When hexagonal Zr<sub>4</sub>C<sub>2</sub>SbTe in P-6m2 is calculated with DFT-r2SCAN, the lightness (L*) is 73, the CIELAB red-green coordinate a* is 6, the CIELAB b* is 7 and the CIELAB chroma C* is 9.